Task: estimate the DFT (PBEsol) result for rhombohedral Na3AuTe2 in R-3c, rhombohedral.
Answer: harmonic mean of the directional hole effective masses 0.758 mₑ, isotropic shear modulus μ (Hill approximation) 8.85 GPa, Hill Young's modulus EH 23.22 GPa, c11 29.40 GPa and c12 15.49 GPa

Task: estimate the MACE-MPA-0 (machine-learned potential) result for ZnTl2SnP4 in I-42m.
Answer: wavenumber of the lowest-lying optical phonon at the Brillouin zone centre (negative if imaginary) 50.36 cm^-1

Q: What does DFT-LDA give for orthorhombic ordered PbSe0.5S0.25Te0.25 in Cmmm, orthorhombic?
A: The volume per atom is 27.5 Å3/atom.

Task: estimate the HSE06 hybrid DFT result for hexagonal NbNi2 in P6/mmm, hexagonal.
Answer: θD from elastic constants 220.4 K

Task: estimate the HSE06 hybrid DFT result for tetragonal ordered In0.8Ga0.2P0.8As0.2 in I-4m2, tetragonal (remark: without LO-TO splitting).
Answer: highest optical phonon frequency at Γ 347 cm^-1

Task: estimate the HSE06 hybrid DFT result for Cd2Hg2STe3 in P3m1.
Answer: formation energy -0.41 eV per atom

Q: What does AM05 give for tetragonal NaCd2AlS4 in I-42m, tetragonal?
A: The formation energy is -0.85 eV per atom.

Task: estimate the DFT (PBEsol) result for tetragonal K2MgI4 in I4/mmm, tetragonal.
Answer: isotropic shear modulus μ (Hill approximation) 5.82 GPa, Hill Young's modulus EH 15.41 GPa, c11 27.90 GPa, c12 5.82 GPa and c13 9.24 GPa